Computed values

Compound; Case; Theory; Remark; Polar displacement at the film centre normalised to bulk, projected on the bulk polarisation direction [%]; Magnitude of the in-plane cation–anion polar displacement at the film center [Å]; Magnitude of the out-of-plane cation off-centering relative to the anions at the slab center [Å]
substrate-free ZrO₂ film with a thickness of 7 cation layers, cut parallel to the (100) plane of the polar Pca21 crystal; c as the polar axis, unpassivated; r²SCAN+rVV10; not checked against measurements; 84; 0.242; 0.000
substrate-free HfO₂ film with a thickness of 12 cation layers, cut parallel to the (010) plane of the polar Pca21 crystal; c as the polar axis, unpassivated; r²SCAN+rVV10; not checked against measurements; 101; 0.290; 0.000
a free-standing (110) film of 8 cation layers cut from polar orthorhombic (Pca21) Hf0.5Zr0.5O2; polar axis c, Hf and Zr in alternate planes, with 1 × (O replaced by 2 Cl) on each face per 37 Å² cell; r²SCAN+rVV10; not checked against measurements; 88; 0.254; 0.000